DFT results

O vacancy near the interface of monoclinic HfO$_{2}$(001) on amorphous SiO$_{2}$, d = 3.4 Å from interface 1 into the monoclinic HfO$_{2}$ layer, site with 3 Hf nearest neighbours / HSE06 (remark: one site in one model; a metastable level; this method missed its lab check) / vertical charge-transition level from -1 to -2, measured from the m-HfO$_{2}$ valence-band maximum 5.92 eV / relaxation energy after the vertical transition from charge -1 to -2 0.74 eV / vertical charge-transition level from -2 to -1, measured from the m-HfO$_{2}$ valence-band maximum 4.41 eV / relaxation energy after the vertical transition from charge -2 to -1 0.78 eV / ΔQ (-1/-2) 2.7 amu^½ Å